First-principles data

Sc$_2$SbS (R$\bar{3}$m), Se incorporated on the S sublattice, substitution level 1/7 | HSE | average DOS within approximately ±0.4 eV of the Fermi level 0.357 states/eV per atom
YSc$_2$Sb$_3$ (I4/mmm), (100) surface, 6.3 Å thick film | HSE | calculated electronic band gap 0.00 eV
CsCaI$_3$ (cesium calcium iodide) (Cmcm), Se incorporated on the I sublattice (5-fold site), substitution level 1/18 | BEEF-vdW (remark: doubtful: it includes the strain energy of another functional's geometry) | ΔE$_{sub}$ 1.99 eV
Mg$_2$Nb$_2$O$_7$ (C2/m) | r²SCAN | formation energy per atom -2.93 eV atom⁻¹